Simulation summary

crystal; space group; system; functional; remark; ΔHf [eV/atom]; experiment
Li₇SbO₆; R3, rhombohedral; -; r²SCAN; -; -2.07; -
ZrIrPb intermetallic; P-62m, hexagonal; -; PET-MAD-S 1.6 (machine-learned potential); -; -0.47; -
Ti₂WHf₃ intermetallic; P4/mmm, tetragonal; -; GGA-PBEsol; -; 0.13; -
ZrMo2Se8; C2/m; -; rev-vdW-DF2; -; -0.35; -
barium rhodium zinc selenide Ba₂RhZnSe₆; Fm-3m, cubic; -; GGA-PBEsol; -; -0.80; -
ordered Sr₀.₈Ca₀.₂Te; R-3m, rhombohedral; -; TM; doubtful: it includes the strain energy of another functional's geometry; -1.79; -
Sc₄NiAu₂Ga intermetallic; R-3m, rhombohedral; -; GGA-PBEsol; -; -0.69; -
Co₂Pt₄AuCu intermetallic; P4mm, tetragonal; -; r²SCAN; -; -0.11; -
ScTa₂Al₄ intermetallic; I4/mmm, tetragonal; -; r2SCAN+D3(BJ)-ATM; -; -0.40; -
Zr8Ag4Zn3Hg; Immm; -; GGA-PBEsol; -; -0.16; -
sodium hafnium chloride NaHf₂Cl₆; P-31m, trigonal; -; DFT-LDA; doubtful: it includes the strain energy of another functional's geometry; -1.76; -
W₃ReMn₈ intermetallic; P3m1, trigonal; -; OFR2; -; -0.10; -
V2C; I4/mcm; -; rev-vdW-DF2; doubtful: it includes the strain energy of another functional's geometry; -0.38; V2C (phase not stated): formation enthalpy = -146 kJ/mol (298 K)
Cd₂HgSeTe₂; Imm2, orthorhombic; -; vdW-DF-cx; -; -0.28; -
chalcopyrite magnesium germanium phosphide; -; -; WC; -; -0.31; -
scandium hafnium antimonide ScHfSb; P4/nmm, tetragonal; -; WC; -; -0.70; -
calcium iron platinum silicide CaFePtSi₂; I-4m2, tetragonal; -; GGA-PBEsol; -; -0.78; -
BaTiSe3; I4/mcm; -; GGA-PBEsol; -; -1.48; -
hafnium tungsten oxide HfWO₅; Pm, monoclinic; -; GGA-PBEsol; -; -2.69; -
Ba₃SiSe; Imma, orthorhombic; -; SCAN; doubtful: it includes the strain energy of another functional's geometry; -1.03; -
Ta₃TeSe₅; Cm, monoclinic; -; PET-OMat-S (machine-learned potential); doubtful: it includes the strain energy of another functional's geometry; -0.72; -
indium aluminum carbide InAl₂C; R-3m, rhombohedral; -; HSE; doubtful: it includes the strain energy of another functional's geometry; -0.01; -
Pd₄Cu intermetallic; I4/m, tetragonal; -; MACE-MPA-0 (machine-learned potential); -; -0.04; -
cesium copper bromide CsCu₂Br₃; Cmcm, orthorhombic; -; GGA-PBEsol; -; -0.91; -
Hg₃SSe₂; P3m1, trigonal; -; r²SCAN; doubtful; -0.22; -
Ta₂OsIr₂NiZn₂; P-4m2, tetragonal; -; r²SCAN; doubtful: it relaxed to a cell whose proportions differ from the given one's by over 8%; -0.44; -
V₂MoSe₄Te₂; P3m1, trigonal; -; rVV10; -; -0.46; -
Li₂LaSbTe₃S; Pm, monoclinic; -; r2SCAN+D3(BJ)+SOC; -; -1.16; -
manganese nitride Mn₄N₃; I4/mmm, tetragonal; -; SevenNet-l3i5 (machine-learned potential); -; -0.31; -
HgGe₂SnTe₄; Cmmm, orthorhombic; -; r²SCAN; -; -0.06; -
MgBi2O6; C2/m; -; AM05; -; -1.06; -
NbAl₂Co intermetallic; I4/mmm, tetragonal; spins ferromagnetic; GGA-PBEsol; -; -0.12; -